Calculated properties

CH2CCH2 on the (10-11) surface of ruthenium; rev-vdW-DF2; shortest bond from adsorbate C to surface Ru 2.04 Å; shortest bond from adsorbate H to surface Ru 2.00 Å; longest C-H bond length within the adsorbate 1.15 Å; longest C-C bond length within the adsorbate 1.46 Å